First-principles data

| formula | case | theory | remark | Bader charge q_Bader of that N [e] |
|---|---|---|---|---|
| N on O's site in amorphous Ga-Zn oxide (Ga:Zn = 1:2) | charge 0, with N bonded to Zn at 1.93 Å, Ga at 1.94 Å, Zn at 1.95 Å, Zn at 2.06 Å | DFT-r2SCAN | a learned potential made the glass | -1.30 |
| N on O's site in amorphous In-Ga-Zn oxide (In:Ga:Zn = 1:4:1) | charge 0, with N bonded to Ga at 1.88 Å, Ga at 1.97 Å, Ga at 2.10 Å | DFT-r2SCAN | a learned potential made the glass | -1.20 |
| N on O's site in amorphous In-Ga-Zn oxide (In:Ga:Zn = 1:2:1) | charge 0, with N bonded to Ga at 1.92 Å, Ga at 1.93 Å, Ga at 1.94 Å | DFT-r2SCAN | a learned potential made the glass | -1.19 |
| O-site N dopant in amorphous InGaZnO (In/Ga/Zn = 5/1/6) | charge 0, with N bonded to In at 2.25 Å, In at 2.29 Å, In at 2.32 Å | DFT-r2SCAN | a learned potential made the glass | -1.20 |
| O-site N dopant in amorphous InGaZnO (In/Ga/Zn = 3/2/1) | charge 0, with N bonded to Ga at 1.92 Å, Zn at 2.03 Å, In at 2.13 Å | DFT-r2SCAN | a learned potential made the glass | -1.15 |
| one N atom replacing one O atom in a-InGaZnO4 cooled at a rate of 270 K ps⁻¹ | charge 0, with N bonded to Ga at 1.87 Å, In at 2.10 Å, In at 2.19 Å | DFT-r2SCAN | a learned potential made the glass | -1.17 |
| O-site N dopant in amorphous InGaZnO (In/Ga/Zn = 3/1/1) | charge 0, with N bonded to Ga at 1.90 Å, In at 2.26 Å, In at 2.27 Å, In at 2.33 Å | DFT-r2SCAN | a learned potential made the glass | -1.21 |
| N on O's site in amorphous In-Zn oxide (In:Zn = 2:1) | charge 0, with N bonded to Zn at 1.89 Å, Zn at 2.02 Å, In at 2.09 Å | DFT-r2SCAN | a learned potential made the glass | -1.09 |
| N on O's site in amorphous In-Ga-Zn oxide (In:Ga:Zn = 1:1:2) | charge 0, with N bonded to Zn at 2.03 Å, Zn at 2.10 Å, In at 2.22 Å, In at 2.27 Å | DFT-r2SCAN | a learned potential made the glass | -1.18 |
| O-site N dopant in amorphous InGaZnO (In/Ga/Zn = 1/1/4) | charge 0, with N bonded to Zn at 1.85 Å, Zn at 1.90 Å, Zn at 1.93 Å, In at 2.37 Å | DFT-r2SCAN | a learned potential made the glass | -1.21 |
| N on O's site in amorphous In-Ga-Zn oxide (In:Ga:Zn = 5:1:3) | charge 0, with N bonded to Zn at 1.96 Å, In at 2.12 Å, In at 2.16 Å | DFT-r2SCAN | a learned potential made the glass | -1.09 |
| N dopant at the O site of amorphous In-Zn-O with cation ratio In:Zn = 1:3 | charge 0, with N bonded to Zn at 1.94 Å, Zn at 1.99 Å, Zn at 2.06 Å, In at 2.10 Å | DFT-r2SCAN | a learned potential made the glass | -1.23 |
| N dopant at the O site of amorphous In-Ga-O with cation ratio In:Ga = 1:5 | charge 0, with N bonded to Ga at 1.92 Å, Ga at 2.00 Å, Ga at 2.03 Å, In at 2.62 Å | DFT-r2SCAN | a learned potential made the glass | -1.26 |
| N dopant at the O site of amorphous In-Zn-O with cation ratio In:Zn = 1:1 | charge 0, with N bonded to Zn at 1.92 Å, Zn at 1.97 Å, Zn at 2.10 Å, In at 2.22 Å | DFT-r2SCAN | a learned potential made the glass | -1.18 |
| N on O's site in amorphous In-Ga-Zn oxide (In:Ga:Zn = 2:1:1) | charge 0, with N bonded to Zn at 1.89 Å, Zn at 1.93 Å, In at 2.18 Å, In at 2.60 Å | DFT-r2SCAN | a learned potential made the glass | -1.14 |
| N on O's site in amorphous In-Zn oxide (In:Zn = 1:5) | charge 0, with N bonded to Zn at 1.94 Å, Zn at 1.98 Å, Zn at 2.02 Å, Zn at 2.02 Å | DFT-r2SCAN | a learned potential made the glass | -1.23 |